Calculated properties

| Formula | Case | Theory | Remark | Bond distance of the new N-Ga bond in the product state [Å] | Bond distance of the new H-N bond in the product state [Å] |
|---|---|---|---|---|---|
| clean Ga-adatom GaN(000-1)-(2×2) surface | reaction NH3(g) → NH2* + H* (dissociative adsorption; NH2 goes to the Ga adatom and H to the N rest atom) at an adatom and the nearest rest atom (bare Ga and bare N), in-plane supercell area 1.05 nm² | r2SCAN+rVV10 | - | 1.84 | 1.02 |
| bare In0.25Ga0.75N(10-10) | reaction NH3(g) → NH2* + H* (dissociative adsorption; NH2 goes to the Ga atom and H to the N atom) at two bonded surface atoms (bare Ga and bare N), in-plane supercell area 1.39 nm² | r2SCAN+rVV10 | one random arrangement of the alloy | 1.85 | 1.02 |